Simulation summary

## tetragonal CaIn6Ga (P4/mmm)
OFR2 results
DOS within ~0.4 eV of EF: 0.445 states/eV per atom

## monoclinic Ta2W2SSe7 (Pm)
r²SCAN results
DOS within ~0.4 eV of EF: 0.440 states/eV per atom

## SrPd2Zn (C2/m), neutral Zn-on-Pd antisite, 36-atom cell
HSE results
DOS within ~0.4 eV of EF: 0.287 states/eV per atom

## gamma'-molybdenum monocarbide (P6_3/mmc), In_Mo (site 1 of 2), 1 of 16 replaced
LDA results
DOS within ~0.4 eV of EF: 0.435 states/eV per atom

## monoclinic Ag3Al (C2/c), neutral V_Ag (next to 8 Ag and 4 Al), simulation box of 32 atoms
r2SCAN+D4 results
DOS within ~0.4 eV of EF: 0.287 states/eV per atom

## monoclinic NbSnTe3Se (Pm)
LDA results
DOS within ~0.4 eV of EF: 0.463 states/eV per atom

## tetragonal Mn2Fe4Pt3Ni3 (P4mm), Cu_Ni (site 3 of 3), x_Cu = 8.33%
GGA-PBEsol results
DOS within ~0.4 eV of EF: 0.953 states/eV per atom
spin polarization ratio near the Fermi energy: -27.69 %

## Ru5Al6 (C2/m), Ni substituting for Al (13-fold site), 1 in 18
BEEF-vdW results
DOS within ~0.4 eV of EF: 0.813 states/eV per atom